## In8Ga (space group I4/mmm)
MACE-MPA-0 (machine-learned potential) results
remark: doubtful: it relaxed to a cell whose proportions differ from the given one's by over 8%
modulus of rigidity (Hill average): 4.37 GPa
isotropic Young's modulus in the Voigt–Reuss–Hill (VRH) scheme: 12.57 GPa
c11: 40.34 GPa
c12: 27.71 GPa
c13: 31.74 GPa
c33: 37.49 GPa

## A15 V3Pt (space group Pm-3n)
MACE-MPA-0 (machine-learned potential) results
modulus of rigidity (Hill average): 86.24 GPa
isotropic Young's modulus in the Voigt–Reuss–Hill (VRH) scheme: 225.9 GPa
c11: 322.2 GPa
c12: 135.9 GPa
c44: 81.91 GPa
ν (Hill average): 0.310

## TiNbPdZn (space group No. 99)
PET-OMAD-S (machine-learned potential) results
modulus of rigidity (Hill average): 45.14 GPa
isotropic Young's modulus in the Voigt–Reuss–Hill (VRH) scheme: 123.2 GPa
c11: 217.8 GPa
c12: 98.30 GPa
c13: 132.1 GPa
c33: 201.6 GPa

## B3AlNAs2P (space group Amm2)
r²SCAN results
modulus of rigidity (Hill average): 119.1 GPa
isotropic Young's modulus in the Voigt–Reuss–Hill (VRH) scheme: 282.1 GPa
ΔE_mix vs. Amm2 B3AlNP3 and Amm2 B3AlNAs3: 34.91 meV/atom
ν (Hill average): 0.184
speed of sound (longitudinal, polycrystalline): 8.599 km/s
transverse acoustic velocity v_T in polycrystalline form: 5.350 km/s

## ScNi2Ge3 (space group No. 139)
PET-OMat-S (machine-learned potential) results
modulus of rigidity (Hill average): 45.39 GPa
isotropic Young's modulus in the Voigt–Reuss–Hill (VRH) scheme: 120.2 GPa
c11: 173.0 GPa
c12: 54.40 GPa
c13: 95.20 GPa
c33: 211.2 GPa

## SrMgAl2Si2 (space group No. 164)
PET-MAD-S 1.6 (machine-learned potential) results
modulus of rigidity (Hill average): 26.97 GPa
isotropic Young's modulus in the Voigt–Reuss–Hill (VRH) scheme: 68.93 GPa
maximum phonon frequency at Γ (simulation cell): 309.0 cm-1
ΔE_mix vs. P6/mmm SrMgSi4 and P6/mmm SrMgAl4: -99.72 meV/atom
ν (Hill average): 0.278
speed of sound (longitudinal, polycrystalline): 5.426 km/s

## AgCuIn2Te4 (space group I-42m)
r²SCAN results
modulus of rigidity (Hill average): 17.74 GPa
isotropic Young's modulus in the Voigt–Reuss–Hill (VRH) scheme: 47.10 GPa
c11: 60.31 GPa
c12: 38.72 GPa
c13: 37.97 GPa
c33: 59.13 GPa

## ordered HfZrMo0.25W0.75Ir (space group No. 215)
PET-MAD-S 1.6 (machine-learned potential) results
modulus of rigidity (Hill average): 63.02 GPa
isotropic Young's modulus in the Voigt–Reuss–Hill (VRH) scheme: 167.2 GPa
maximum phonon frequency at Γ (simulation cell): 222.6 cm-1
ΔE_mix vs. F-43m HfZrMoIr and F-43m HfZrWIr: 0.201 meV/atom
ν (Hill average): 0.327
speed of sound (longitudinal, polycrystalline): 4.110 km/s

## Ni2Pd2Au3In2 (space group No. 8)
MACE-MPA-0 (machine-learned potential) results
modulus of rigidity (Hill average): 31.86 GPa
isotropic Young's modulus in the Voigt–Reuss–Hill (VRH) scheme: 88.10 GPa
maximum phonon frequency at Γ (simulation cell): 160.3 cm-1
ΔE_mix vs. C2/m Pd4Au3In2 and C2/m Ni4Au3In2: 22.68 meV/atom
ν (Hill average): 0.383
speed of sound (longitudinal, polycrystalline): 3.593 km/s

## Co3PdNi6 (space group No. 11)
MACE-MPA-0 (machine-learned potential) results
modulus of rigidity (Hill average): 98.02 GPa
isotropic Young's modulus in the Voigt–Reuss–Hill (VRH) scheme: 254.3 GPa
ν (Hill average): 0.297
speed of sound (longitudinal, polycrystalline): 6.077 km/s
transverse acoustic velocity v_T in polycrystalline form: 3.263 km/s
Debye temperature (elastic): 481.1 K

## HfV8MoW2 (space group No. 156)
PET-OMat-S (machine-learned potential) results
modulus of rigidity (Hill average): 65.35 GPa
isotropic Young's modulus in the Voigt–Reuss–Hill (VRH) scheme: 176.2 GPa
c11: 289.6 GPa
c12: 143.3 GPa
c13: 152.2 GPa
c33: 269.8 GPa

## Mg2ScCu (space group No. 139)
PET-OMat-S (machine-learned potential) results
modulus of rigidity (Hill average): 26.50 GPa
isotropic Young's modulus in the Voigt–Reuss–Hill (VRH) scheme: 68.24 GPa
c11: 84.84 GPa
c12: 36.92 GPa
c13: 43.68 GPa
c33: 65.13 GPa